compound; method; remark; work of interfacial separation [J m-2]
Pnma NiSi(001) on R-3m BaNiF6(11-20); r²SCAN+rVV10; this method failed a lab check: work of separation; 2.30